α-quartz SiO2 (P3221), Ag on Si's site, net spin 0 μB at charge -1 and 1 μB at charge -2 by HISS (remark: a lower electronic state was found; one vibration describes it poorly; other motions may carry the capture; such barriers missed their lab check, and real ones can be far lower) => Marcus capture barrier (electron capture at charge -1) 0.81 eV
monoclinic HfO2 (P21/c), La on Hf's site next to interstitial Cu, net spin 1 μB at charge +1 and 0 μB at charge 0 by r2SCAN meta-GGA (remark: one vibration describes it poorly; the host also self-traps holes; such barriers missed their lab check, and real ones can be far lower) => Marcus capture barrier (hole capture at charge 0) 0.03 eV
c-Si, complex of a substitutional Ge dopant and a substitutional Te dopant, N↑ − N↓ equivalent to 1 μB at q = +1 and 0 μB at q = 0 by r2SCAN meta-GGA (remark: depends on the cell's size; such barriers missed their lab check, and real ones can be far lower) => Marcus capture barrier (electron capture at charge +1) 0.16 eV